Computed values

With r2SCAN+rVV10, we obtain for ErAuSn(100) (F-43m) with a CuNbO3(110) (C2/m) overlayer a work of separation of 1.46 J/m², a shortest distance across of 2.11 Å and an interface dipole of 1.25 eV. With r2SCAN+rVV10 with HSE06 band edges, we obtain for Immm CsS(011) on P4/nmm SrHBr(001) a valence offset (film less substrate) of 3.65 eV and a conduction offset (film less substrate) of 1.58 eV. Calculations on Sr4P2O(001) (I4/mmm) with a TiC(100) (Fm-3m) overlayer with r2SCAN+rVV10 (remark: this method failed a lab check: work of separation) yield a work of separation of 0.74 J/m². Calculations on CuAlSe2(110) (I-42d) with a RhTe(10-10) (P6_3/mmc) overlayer with r2SCAN+rVV10 (remark: this method failed a lab check: work of separation) yield a work of separation of 0.71 J/m². With r2SCAN, we obtain for ScSi/AlGaN2(000-1) an interface energy of -0.74 J/m². With r2SCAN+rVV10 with HSE06 band edges, we obtain for the MoS2(0001) (P6_3/mmc)/GeTe(111) (Fm-3m) interface a valence offset (film less substrate) of -1.15 eV and a conduction offset (film less substrate) of 0.02 eV. With r2SCAN, we obtain for interfacial arsenic impurity on germanium lattice sites, PdGe(001) on Ge(111) (1.2×10¹⁴ per cm²) (remark: an idealized interface; this method failed its lab check) an energy relative to the main interface site (in place of Ge, in the interior of Ge) of 1.02 eV, an energy relative to the main interface site (in place of Ge, in the sixth atomic layer of Ge) of 0.87 eV, an energy relative to the main interface site (in place of Ge, in the third atomic layer of Ge) of 0.65 eV, an energy relative to the main interface site (in place of Ge, in the first atomic layer of Ge) of 0.41 eV, an energy relative to the main interface site (in place of Ge, in the first atomic layer of PdGe) of 0.00 eV and an energy relative to the main interface site (in place of Ge, in the interior of PdGe) of 0.57 eV. With r2SCAN+rVV10, we obtain for P4/mmm CoPt(001) on Cm AlGa3N4(010) [wurtzite (11-20)] a shortest distance across of 2.07 Å and an interface dipole of 0.23 eV.